{"compound": "Al0.25Ga0.75N/Si3N4 heterostructure formed on the polar surfaces of Al0.25Ga0.75N", "system": "N atom (bonded to 1 H at 1.02 Å, 1 Al at 1.92 Å and 2 Ga at 1.94 to 1.97 Å; 3.6 Å from the defect's centre; 0.9 Å into the Al0.25Ga0.75N from the interface at the N face (000-1) of Al0.25Ga0.75N) at an N vacancy (charge +3; 2.3 Å into the amorphous Si3N4 from the interface at the N face (000-1) of Al0.25Ga0.75N) in a stack", "method": "PBEsol ΔSCF on HSE06 geometries", "remark": "atoms' shifts narrowly missed their lab check; one small model of the interface; includes a wider rearrangement of the stack; atoms move off their sites; the defect has rebonded away from its first site; a lower structure may be missing", "final-state term of ΔEB(N 1s) relative to the same atom in the defect-free model [eV]": 0.01}